Computed values

- MgZn3Si4N8 (space group P1): PBE+D2 (remark: doubtful: it includes the strain energy of another functional's geometry) energy of mixing from ZnSiN2 and MgSiN2 in the Pna21 structure -3.881 meV/atom